Computed values

compound  symmetry  case  theory  remark  result
Sr3Bi2Se6  R-3m, #166  -  LDA  -  calculated smallest direct gap 0.575 eV
LuInB2O6  R-3, #148  -  PET-OMAD-S (machine-learned potential)  -  lowest optical phonon at the zone centre (negative if imaginary) 109.1 cm⁻¹; mean lattice thermal conductivity at 300 K 6.034 W/(m K); lattice thermal conductivity across the c axis at 300 K 6.193 W/(m K); lattice thermal conductivity along the c axis at 300 K 5.717 W/(m K); mean lattice thermal conductivity at 300 K with a single isotope of each element 6.062 W/(m K)
Ca2AuZn2  Immm, #71  -  r2SCAN+SOC  -  density of states within about 0.2 eV of the Fermi level 0.570 states/eV per atom
CoNi3Pd2  P2/m, #10  -  PBEsol  -  mean distance from the Pd site to its 11 nearest neighbours 2.576 Å
TiIrCo2  P4/mmm  -  PBEsol  -  density of states within about 0.2 eV of the Fermi level 1.080 states/eV per atom; mean Fermi velocity 3.062 10⁵ m/s; shear modulus (Hill average) 142.9 GPa; Young's modulus (Hill average) 364.0 GPa; elastic constant C11 386.6 GPa; elastic constant C12 230.0 GPa
LaPtIn3  I4mm, #107  -  HSE06  -  density of states within about 0.2 eV of the Fermi level 0.401 states/eV per atom
CsYSTe  R3m, #160  -  HSE06  without LO-TO splitting  top optical phonon 234 cm⁻¹
Mg2ZnCdS4  I-4, #82  -  r2SCAN  -  mean electron mass 0.24 electron masses
Ga3PO7  R3m  -  PBEsol  -  energy of formation -2.1 eV per atom
NaHg2GaS4  I-42m  on the lattice of AgHg2GaS4  r2SCAN0+SOC  -  calculated smallest direct gap 2.821 eV
Sr2Ca2Bi2S  I4/mmm, #139  -  rev-vdW-DF2  -  lowest optical phonon at the zone centre (negative if imaginary) 49.21 cm⁻¹
Cr5S4  I4/m, #87  at the lattice parameters of V5S4  r2SCAN+rVV10  doubtful  net moment 1.1 μB per atom
Ag2TeI4  I4/m, #87  biaxially strained by +1.6% in the (100) plane, cell otherwise fixed  LDA  -  calculated smallest direct gap 1.414 eV
chalcopyrite zinc silicon nitride  -  biaxially strained by +2% in the (110) plane, cell otherwise fixed  PET-OMat-S (machine-learned potential)  -  lowest optical phonon at the zone centre (negative if imaginary) 160.5 cm⁻¹
SrHfPt  P4/nmm, #129  -  HSE06  -  volume 28 Å³ per atom
Au2Ge2BiSb  Pm, #6  -  PBEsol  -  density of states within about 0.4 eV of the Fermi level 0.453 states/eV per atom; highest zone-centre vibration of the computed cell 159.1 cm⁻¹; energy of mixing from AuGeBi and AuGeSb in the P3m1 structure 4.693 meV/atom
Ga6AsSb5  P3m1  -  PBEsol  -  elastic constant C44 28.28 GPa; Poisson's ratio (Hill average) 0.255; Vickers hardness (empirical estimate) 4.736 GPa; longitudinal speed of sound in a polycrystal 4.150 km/s; transverse speed of sound in a polycrystal 2.381 km/s; elastic Debye temperature 260.6 K
Cs2Pd2CoS4  Fmmm, #69  -  r2SCAN+rVV10  -  largest spin moment on one atom 1.087 μB
HfTiMoCu  F-43m, #216  -  r2SCAN+rVV10  -  energy of formation -0.1 eV per atom
Cd2AgAlTe4  I-42m, #121  -  PBEsol  -  mean electron mass 0.08 electron masses
PtAg8  I4/mmm  -  r2SCAN  without LO-TO splitting  top optical phonon 155 cm⁻¹
CoNiB2  Amm2, #38  under an applied pressure of 8 GPa  PBEsol  -  volume 8 Å³ per atom
BaY  P-3m1, #164  -  HSE06  -  density of states within about 0.2 eV of the Fermi level 1.202 states/eV per atom
InAl2AsP2  P3m1, #156  -  RPA@r2SCAN  -  energy of formation -0.6 eV per atom